Calculated properties

a-SiBCN containing 8 at.% H (Si28B24N54C8H10 cell), one Xe atom, at one cell's bottleneck, in a ring of 4 Si, 4 B, 2 C and 6 N atoms, centred 1.2 Å from the nearest atom of the undisturbed glass, closest contact Xe to H 2.65 Å by r2SCAN+rVV10 (remark: the glass is a bond-switching model; bonds of the glass change) → jump length across the barrier 5.5 Å, largest shift in position of a glass atom from before to after the hop 1.6 Å, diffusion barrier of that individual hop from its less stable site, with coarser settings 0.27 eV, single-hop migration barrier from the deeper site (coarser settings) 3.05 eV
vacancy on a W site near the interface of amorphous HfO2 on monolayer WSe2, 3.2 Å into the monolayer WSe2 from interface 1, at a site bonded to 6 Se, Fermi level at the VBM of monolayer WSe2, against bcc W by HSE06+D3(BJ) (remark: one site in one model; the carrier is trapped on other atoms nearby; not converged with the cell's size; a hybrid's energy for a metal is a doubtful reference; not checked against measurements) → E_f (q = -3) 8.19 eV
amorphous form of In2O3, In atom (with a share of the trapped electrons; neighbours O at 2.12, 2.19, 2.26, 2.36 and 2.52 Å; nearest metal In at 3.26 Å; 2.86 Å from the defect) at interstitial H (charge -1; as a hydroxyl; nearest metals In at 2.5 Å, In at 2.7 Å, In at 2.9 Å, In at 2.9 Å and In at 3.1 Å) by r²SCAN (remark: such values missed their lab check, which had only other elements; a learned potential made the glass; the structure isn't a minimum in HSE06; it may ionize in a larger cell; metals trap two of the electrons, and in HSE06 such forms are almost never as stable as charge +1) → C_Q(¹¹⁵In) -182 MHz, EFG tensor asymmetry 0.21
gallium mononitride, complex formed by a fluorine atom occupying a nitrogen lattice site and a manganese atom occupying a gallium lattice site, charge +2, spin 2, about Cs symmetry, nucleus: Ga with 4 N at 1.94 to 1.98 Å, 3.14 Å from the atom with the most spin, mean of 2 alike by r2SCAN on HSE06 geometries → nuclear quadrupole coupling constant (NQCC) of gallium-69 9.91 MHz, local spin population from Voronoi analysis 0.011 electrons
hafnium(IV) carbide [Fm-3m, No. 225], solute Pt atoms, rich limits set by the pure elements or spontaneous vacancies, ignoring other compounds by r²SCAN (remark: not checked against measurements) → equilibrium interstitial diffusion activation energy Q in the Hf-rich limit, measured from its lowest-energy site 7.11 eV, equilibrium interstitial diffusion activation energy Q in the C-rich limit, measured from its lowest-energy site 6.62 eV
pristine (100) facet of Cu, ordered monolayer of the phosphonic acid C2H7O3P (R-PO(OH)2 → RPO3H* + ½ H2, R = ethyl) by r2SCAN+rVV10 on rev-vdW-DF2 geometries (remark: not checked against measurements; a small difference, which magnifies errors; at one density or more, a proton has passed between the heads, so the equation gives their average form) → reaction energy ΔEr per molecule inserted into the monolayer (from 4.51 to 5.26 molecules/nm², negative if downhill) -1.8 eV
C [Fd-3m], Cr on C's site, charge -1, 1 unpaired electron, no free-carrier scattering by r2SCAN + T-matrix and Boltzmann transport (remark: this method missed its lab check on dopants that give free carriers; leaves out scattering by the defect's spin or reorientation; rough, as its electronic state depends on the k-points) → phonon thermal conductivity at room temperature and a defect density of 1 × 10¹⁷ cm⁻³ 2320 W/m·K, κ_lat(300 K) at a defect concentration of 1×10¹⁸ cm⁻³ 2160 W/m·K, κph (T = 300 K, n_def = 1 × 10¹⁹ cm⁻³) 1500 W/m·K, lattice thermal conductivity κL (300 K, 1e20 defects/cm³) 575 W/m·K
Al2O3 on (001)-oriented Ge, O atom (bonded to 1 Al at 1.90 Å and 2 Ge at 1.90 to 1.91 Å; 4.2 Å from the defect's centre; 0.6 Å into the amorphous Al2O3 from the interface) at a Ge dangling bond (backed by three Ge) with N in place of the Ge (charge 0; 1.2 Å into the Ge from the interface) in a stack by HSE06 ΔSCF (remark: atoms' shifts narrowly missed their lab check; one small model of the interface) → O 1s core-level shift relative to the same atom in the defect-free structure -0.03 eV
amorphous phase of In-Ga-Zn-O with 1:3:6 cation stoichiometry, O atom (bonded to 3 Ga; 3.33 Å from the defect) at interstitial H (charge -1; as a hydroxyl; nearest metals Ga at 2.5 Å, Zn at 2.5 Å, In at 3.0 Å, In at 3.0 Å and Ga at 3.0 Å) by HSE06 on r2SCAN geometries (remark: such values missed their lab check; a learned potential made the glass; it may ionize in a larger cell; metals trap two of the electrons, and in HSE06 such forms are almost never as stable as charge +1) → ¹⁷O quadrupole coupling constant (C_Q) 5.99 MHz
GaN in the NaCl (B1) structure containing 6.25% magnesium and 2.08% molybdenum on the metal sites, stress-free, one quasi-random Ga44Mg3MoN48 cell by r2SCAN+rVV10 → cell volume normalized per cation site 18.83 Å^3
aqueous conversion of [Ce(C6H6O7)(H2O)5]²⁺ (square antiprismatic, singlet, ligand bound by 1 alcohol O and 2 carboxyl O, protonated at carboxyl O ×2) to [Ce(C6H6O7)(H2O)6]²⁺ (capped square antiprismatic, singlet, ligand bound by 1 alcohol O and 2 carboxyl O, protonated at carboxyl O ×2), balanced by liquid water; ligand, in any protonation state: citrate by ωB97M-V/SMD//B3LYP-D4 with 12 explicit outer waters and a learned potential's vibrations (remark: not checked against measurements; unsure by about 10 kJ/mol) → standard Gibbs energy change (ΔG°, 25 °C) 31.0 kJ/mol
4H-carborundum [P63mc, No. 186], complex formed by a titanium atom occupying a silicon lattice site and hydrogen in an interstitial position, in its lowest form at each charge by DD-r2SCAN (remark: not checked against measurements) → relaxation volume (charge state -1, electron reservoir at the VBM) 7.9 Å^3, charge-state -1 relaxation volume, Fermi level pinned to the conduction band edge 7.4 Å^3, strain derivative of the defect formation energy, dE_f/dε, for biaxial tension in the (001) plane, q = -1, EF at the VBM -200 meV/%, strain derivative of the defect formation energy for uniaxial stress along [100] (tensile strain positive), charge state -1, EF at the VBM, minimum over defect orientations -81 meV/%, upper limit over orientations of the formation energy vs. tensile strain slope, uniaxial stress along [100], charge -1, Fermi energy at the valence band edge -78 meV/%
missing oxygen atom near the interface of o-HfO2(100) on a-SiO2, 1.8 Å into the orthorhombic HfO2 from interface 1, total charge +1, reaction: H in the O vacancy → the vacancy + H on a nearby anion by r2SCAN + harmonic transition-state theory (remark: one path at one site in one model; only H's modes are counted, with one too many at the saddle; no tunnelling; not checked against measurements) → kH/kD for the forward reaction at 125 °C 0.8, kH/kD for the forward reaction at 400 °C 0.9, reverse H/D kinetic isotope effect at 125 °C 2.3, reverse H/D kinetic isotope effect at 400 °C 1.6
gaseous CoCp(CO)(thf), name: carbonyl(cyclopentadienyl)(tetrahydrofuran)cobalt by PBE0-D3(BJ)//ωB97X-D3(BJ) (remark: the singlet is spin-contaminated, so the true gap may differ much; a ground state's spin is unsure) → ΔE_elec(singlet − triplet) 0.34 eV
monoclinic zirconium(IV) oxide, sulfur atom occupying an oxygen lattice site, charge +3, spin 1/2, on the O site with 3 Zr at a mean 2.09 Å, about C1 symmetry, nucleus: Zr with 6 O at 2.03 to 2.30 Å and 1 S at 2.98 Å, 2.98 Å from the atom with the most spin by DD-PBE0 on HSE06 geometries (remark: this charge is never the stable one; the isotropic part is numerically unsure by about 3 MHz; the isotropic part lacks core polarization) → isotropic component of the ⁹¹Zr hyperfine tensor -0.51 MHz
ordered Hf0.5Zr0.5O2 [Pc, No. 7], germanium atom occupying a hafnium lattice site, net spin 0 μB at charge 0 and 1 μB at charge -1 by r²SCAN (remark: one charge is never the lowest (negative U); one vibration describes it poorly; from an extrapolated curve; such barriers missed their lab check, and real ones can be far lower) → classical electron capture barrier at charge 0 from the configuration coordinate diagram 0.08 eV, Marcus-theory energy barrier to electron capture, initial charge 0 0.04 eV
gallium zinc oxide (amorphous, 5 Ga per 1 Zn), O atom (bonded to 2 Ga and 1 Zn; 3.27 Å from the defect) at interstitial H (charge +1; as a hydroxyl; nearest metals Ga at 2.4 Å, Ga at 2.5 Å, Ga at 2.5 Å, Zn at 3.0 Å and Ga at 3.1 Å) by r²SCAN (remark: not checked against measurements; a learned potential made the glass; without the cell's charged background, about 0.2 eV higher per unit of positive charge; with the core hole its sign may differ) → initial-state O 1s core-level binding energy shift relative to the O average in the defect-free film -0.38 eV, initial-state O 1s core-level shift (CLS) from the same atom's binding energy in the pristine structure 0.24 eV
indium zinc oxide (amorphous, 1 In per 3 Zn), O atom (bonded to 2 In and 2 Zn at 2.01 to 2.21 Å), defect-free, quenched sample 5 by HSE06 on r2SCAN geometries (remark: such values missed their lab check; a learned potential made the glass) → ¹⁷O quadrupole coupling constant (C_Q) 1.96 MHz
OH-terminated α-cristobalite SiO2(101) with 4.9 single Si-OH groups per nm², band of the rock of CH3 bonded to two Al (the lower in wavenumber of 2 such; one mode per cell) at the reacting site after the step O-SiMe3* + Al2Me6 → O-Al2Me5* + SiMe4 (earlier: SiMe3(NMe2) binds at O-H and loses NMe2 as HNMe2), 1.6 nm² cell by PBEsol (remark: not checked against measurements; the product may have lower forms) → per-cell infrared absorption intensity for light polarized normal to the surface 43 km/mol
pristine aluminum (111) substrate, Cl atom (bonded to Al of the surface; one of 2 alike) of reacted Cl2 (split into 2 × Cl (on Al)), coverage 0.91 per nm² by PBEsol ΔSCF on r2SCAN+rVV10 geometries (remark: its lab check passed, but had no case like this; other products may be lower) → Cl 2p3/2 binding energy (referenced to the Fermi level, calibrated to one measured line) 198.14 eV
transfer of C2H5 from the Zn(Me-amd)(C2H5) adsorbate onto the Ni(111) surface, leaving Zn(Me-amd)*, Me-amd: N,N'-dimethylacetamidinate by harmonic transition-state theory on r2SCAN+rVV10//rev-vdW-DF2 (remark: the same calculation in rev-vdW-DF2 missed its lab check on barriers; only an estimate, as no saddle converged) → log10(kf/s⁻¹) at 200 °C 5.9, log10(kf/s⁻¹) at 300 °C 7.1, log10(kf/s⁻¹) at 400 °C 7.9, log10 kb (s⁻¹ per site, unit coverages) at 300 °C 7.5, log10 of the reactive sticking coefficient at 300 °C 0.0
amorphous In-Zn oxide (In:Zn = 1:1), In atom (bonded to 5 O; to 6 O without the defect; 2.85 Å from the defect) at an O vacancy holding two H (charge 0; as two H on metals; the missing O was bonded to 3 In and 1 Zn; nearest metals Zn at 1.9 Å, In at 2.1 Å, In at 2.2 Å, In at 2.8 Å and In at 3.0 Å) by HSE06 on r2SCAN geometries (remark: such values missed their lab check, which had only other elements; a learned potential made the glass) → C_Q(¹¹⁵In) 148 MHz
Sc(OH)F(H2O)–NHSc(OH)2(H2O) + H2O (aqueous Sc–N cleavage, ScN cluster model), 3 further explicit waters, in pure water, hydrolysis by ωB97M-V/SMD//B3LYP-D4 (remark: this method missed its lab check; includes the metal's uptake of water; the metal may hold too few waters; forms with a further bridge, which can be much lower, were left out) → electronic energy ΔE of the prereaction complex referenced to the free reactants -135.5 kJ/mol, electronic energy of the transition state relative to the separated reactants (Sc-N breaks and H transfer) -92.5 kJ/mol, electronic energy of the product complex relative to the isolated reactants -192.6 kJ/mol
fluorinated anatase TiO2(101) at 10.3 F/nm², reaction Ti* + 4 F* + 2 HCOOH(g) → Ti vacancy + TiF2(HCOO)2(g) + 2 HF(g) at a top Ti atom (originally bonded to 4 O and 2 F), 1.16 nm² cell by ωB97M-V//r2SCAN+rVV10 (remark: r2SCAN+rVV10 missed its lab check on which materials etch) → overall reaction energy, normalised to the number of atoms removed 4.28 eV